First-principles data

We ran r2SCAN on LaYPd4Sn2 (P-6m2, #187) and found that its free-carrier plasma energy without interband screening is 4.78 eV, its lowest unscreened intraband plasma energy over electric-field directions is 3.36 eV, its ħω of the lowest plasmon is 12.47 eV, its quasi-static Q_LSPR (−ε_1/ε_2) at 633 nm is 0.60, its solar energy absorption of an opaque layer is 42 % and its light transmittance τ_v of a 10 nm layer is 55 %.

We ran HSE06 on α-P4S4 (C2/c) and found that its computed band gap is 2.89 eV.

When CaScAu4Ga2 (R-3m, #166) is calculated with r2SCAN, the Ca 3d projected DOS at the Fermi level (states/eV per Ca atom) is 0.30, the Sc 3d projected DOS at the Fermi level (states/eV per Sc atom) is 0.78, the Au 5d projected DOS at the Fermi level (states/eV per Au atom) is 0.081, the Ga 4s projected DOS at the Fermi level (states/eV per Ga atom) is 0.073 and the Ga 4p projected DOS at the Fermi level (states/eV per Ga atom) is 0.45.

We ran r2SCAN on copper(I) phosphate (P-43m, #215) and found that its density of states at the Fermi level is 0.11 per eV per atom.

We ran r2SCAN on recoil-free γ-ray resonance absorption by antimony-121 in Zr10RhSb5 (I422, #97) and found that its ⟨δ⟩ relative to InSb is 2.30 mm/s.

We ran r2SCAN+rVV10 on C10H18CuN2O8 (P21/c, #14) and found that its V_zz at the N nucleus is -7.72 ×10²¹ V/m², its η_Q(N) is 0.10, its N quadrupolar coupling constant C_Q (absolute value) is 3.82 MHz, its highest nuclear quadrupole resonance frequency of nitrogen is 2.96 MHz, its V_zz at the Cu nucleus is -18.4 ×10²¹ V/m² and its η_Q(Cu) is 0.11.

When K2N2Se (C2/c) is calculated with r2SCAN+rVV10, the formation enthalpy is -0.80 eV per atom.

We ran r2SCAN+rVV10 on TeSe2 (P1) and found that its effective hole mass for density of states calculations is 1.9 mₑ, its valence-band effective DOS at 300 K is 6.8e+19 per cm³ and its splitting of the top two valence bands is 0.17 eV.

When Y2Zn7Al (P-4m2, #115) is calculated with r2SCAN, the Re(ε) at 633 nm is -2.6 and the imaginary part of the relative permittivity at 633 nm is 11.

When ScCoAs (Pnma) is calculated with r2SCAN, the Co quadrupolar coupling constant C_Q (absolute value) is 45.1 MHz, the highest nuclear quadrupole resonance frequency of cobalt is 9.23 MHz, the V_zz at the As nucleus is 4.25 ×10²¹ V/m², the η_Q(As) is 0.21, the As quadrupolar coupling constant C_Q (absolute value) is 31.9 MHz and the highest nuclear quadrupole resonance frequency of arsenic is 16.1 MHz.

When Cs4CuAgP2 (C2/m, #12) is calculated with r2SCAN+rVV10 shifted to the HSE06 gap, the computed excess of the optical onset over the energy gap is 0.21 eV, the photon energy hν at the 10 per micron onset of direct absorption is 2.39 eV, the α_dir(589 nm) is 4.5 per μm and the ideal PCE at 0.5 μm absorber thickness (direct transitions only) is 23.8 %.

We ran r2SCAN+U on BaHo2CuO5 (Pnma) and found that its total magnetization excluding 4f moments is 0.00 μB per formula unit.

We ran r2SCAN on V12PtSn3 (Pmmm, #47) and found that its formation enthalpy is -0.20 eV per atom.

We ran HSE06 on CuZnBr4 (I-4, #82) and found that its computed minimum direct band gap is 2.00 eV.

When V4MnRh5 (P4/mmm, #123) is calculated with r2SCAN, the V 3d electron count per atom (filled states) is 3.8, the vanadium 3d band centre (filled states only, Fermi level at zero) is -2.22 eV, the Mn 3d electron count per atom (filled states) is 5.5, the manganese 3d band centre (filled states only, Fermi level at zero) is -3.11 eV, the Rh 4d electron count per atom (filled states) is 8.3 and the rhodium 4d band centre (filled states only, Fermi level at zero) is -3.20 eV.

We ran r2SCAN+rVV10 on Ba4Te3Se (Cmmm, #65) and found that its elastic stiffness constant C44 is 12.8 GPa, its elastic stiffness constant C55 is 36.2 GPa and its elastic stiffness constant C66 is 12.7 GPa.

We ran r2SCAN on TiVCu4Al2 (P4/mmm, #123) and found that its V_zz at the Ti nucleus is -0.08 ×10²¹ V/m², its η_Q(Ti) is 0.95, its Ti quadrupolar coupling constant C_Q (absolute value) is 0.457 MHz, its highest nuclear quadrupole resonance frequency of titanium is 0.088 MHz, its V_zz at the V nucleus is 1.14 ×10²¹ V/m² and its η_Q(V) is 0.99.

When K4UO2(CO3)3 (C2/c) is calculated with r2SCAN, the formation enthalpy is -2.21 eV per atom.

We ran r2SCAN+rVV10 on K3La2USe6 (C2/m, #12) and found that its m_h* along b is 20 mₑ and its a-axis hole effective mass is 26 mₑ.

We ran r2SCAN on PdAu2In2 (R-3m, #166) and found that its interband ε_2 at 0.5 eV is 8.8, its interband ε_2 at 0.75 eV is 8.1, its interband ε_2 at 1 eV is 11, its interband ε_2 at 1.25 eV is 15, its interband ε_2 at 1.5 eV is 14 and its interband ε_2 at 2 eV is 15.

When Mn4Cu2Ga3 (P-6m2, #187) is calculated with r2SCAN, the average net Bader charge per Mn atom is 0.42 e, the average net Bader charge per Cu atom is -0.39 e and the average net Bader charge per Ga atom is -0.30 e.

When RbCaFe2Br8 (P-1) is calculated with HSE06, the computed minimum direct band gap is 1.49 eV.

We ran r2SCAN on V2CrGa (P42/mmc, #131) and found that its V/N is 13.9 Å³ per atom.

When Hf4Ir5Zn (P4/mmm) is calculated with r2SCAN, the V_zz at the Zn nucleus is -0.65 ×10²¹ V/m², the η_Q(Zn) is 0.00, the Zn quadrupolar coupling constant C_Q (absolute value) is 1.91 MHz and the highest nuclear quadrupole resonance frequency of zinc is 0.574 MHz.

When Ho3CuSiS7 (P63, #173) is calculated with r2SCAN, the avg. Bader vol. (Ho) is 15.2 Å^3, the avg. Bader vol. (Cu) is 12.5 Å^3, the avg. Bader vol. (Si) is 5.3 Å^3 and the avg. Bader vol. (S) is 24.8 Å^3.

We ran r2SCAN on Ca6Fe2Sn7 (C2/m, #12) and found that its Fe 3d electron count per atom (filled states) is 6.7, its iron 3d band centre (filled states only, Fermi level at zero) is -2.77 eV, its Sn 5s electron count per atom (filled states) is 1.6, its tin 5s band centre (filled states only, Fermi level at zero) is -7.38 eV, its Sn 5p electron count per atom (filled states) is 3.5 and its tin 5p band centre (filled states only, Fermi level at zero) is -2.22 eV.

We ran r2SCAN+rVV10 on Y5InTe4 (I4/m, #87) and found that its resistivity–mean free path product along the worst axis is 28.6 ×10⁻¹⁶ Ω m².

We ran r2SCAN on LiLa2PuS5 (Cmc21, #36) and found that its absolute value of the spin moment μ_S at the Pu site (SOC included) is 4.42 Bohr magnetons.

When hR3-calcium disilicide is calculated with r2SCAN, the V_zz at the Ca nucleus is -1.55 ×10²¹ V/m², the η_Q(Ca) is 0.00, the Ca quadrupolar coupling constant C_Q (absolute value) is 1.53 MHz, the highest nuclear quadrupole resonance frequency of calcium is 0.328 MHz, the V_zz at the Si nucleus is -2.87 ×10²¹ V/m² and the η_Q(Si) is 0.00.

When Rb5PtO2Se (P4/mmm, #123) is calculated with r2SCAN+rVV10 shifted to the HSE06 gap, the refractive index in the long-wavelength limit is 1.83, the optical dielectric constant is 3.34, the 589 nm refractive index is 1.91, the long-wavelength Δn is 0.114, the double refraction for 589 nm light is 0.161 and the photon energy hν at the 1 per micron onset of direct absorption is 2.68 eV.

When Rb2CoV2O7 (P-421m) is calculated with r2SCAN+U, the Co magnetic moment is 2.50 Bohr magnetons.

When Co2Rh4Ir5 (C2/m, #12) is calculated with r2SCAN, the total DOS at the Fermi energy calculated with SOC is 1.07 per eV per atom and the cohesive energy E_c including the spin-orbit interaction is 5.65 eV per atom.